First-principles data

crystal, symmetry, system, method, remark, total spin magnetic moment of the cell [μB], highest spin moment of any atom [μB]
α-lithium metaborate, -, "nitrogen on the oxygen site (4-fold site), 1 out of 16", PBEsol, -, 1, 0.574
monoclinic yttrium gallium scandium nitride YGaSc4N6, P2/m, "neutral scandium vacancy (site 2 of 2), cell size N_atoms = 24", PBE, "doubtful: the moment doesn't fit the electron count, so bands are partly filled on this k-mesh", 1.241, 0.151
TiSn3S8, R-3m, "P substituting for S (next to 2 Sn and 1 Ti), 1 in 16", rSCAN, -, 1, 0.334
rhombohedral Al2NP, R3m, "magnesium on the aluminum site (4-fold site), 1 out of 14", PBE, "doubtful: the moment doesn't fit the electron count, so bands are partly filled on this k-mesh", 0.629, 0.056
tetragonal LuSH, P4/nmm, "neutral hydrogen vacancy, cell size N_atoms = 24", PBE, "doubtful: the moment doesn't fit the electron count, so bands are partly filled on this k-mesh", 0.852, 0.028
monoclinic Mg2SnGeN4, Pc, "carbon on the nitrogen site (site 4 of 4), C doping level: 12.5%", PBE, -, 1, 0.341
rhombohedral manganese selenide, R-3m, "iron on the manganese site, 1 out of 14", r²SCAN, -, 1, 4.345
GeSi11, P3m1, "As substituting for Ge, 1 in 4", PBE, "doubtful: the moment doesn't fit the electron count, so bands are partly filled on this k-mesh", 0.665, 0.066
rhombohedral scandium indium nitride ScInN2, R-3m, "carbon on the nitrogen site, 1 out of 14", mBJ, -, 1, 0.321
monoclinic ZnCd2Hg3S3Te3, Cm, "neutral tellurium-on-mercury antisite (site 1 of 2), cell size N_atoms = 36", PBEsol, -, 0.094, 0.020
AlSb, P3m1, "Ti substituting for Al, 1 in 18", LDA, -, 1, 0.979
HfZrSi2O8, I-4, "Ga substituting for Si (site 1 of 2), 1 in 4", PBE, -, 1, 0.091
Föppl-structure lithium peroxide, -, "phosphorus on the oxygen site, 1 out of 16", PBE, -, 1, 0.288
CaMg3H8, Immm, "Ga substituting for Mg (site 1 of 2), 1 in 6", r²SCAN, doubtful, 0.481, 0.105
orthorhombic SnSi3O8, Immm, "neutral silicon vacancy (site 1 of 2), cell size N_atoms = 48", PBEsol, "doubtful: the moment doesn't fit the electron count, so bands are partly filled on this k-mesh", 2.888, 0.334
tetragonal Mg2TeSe, P-4m2, "bromine on the tellurium site, 1 out of 8", PBE, doubtful, 0.500, 0.014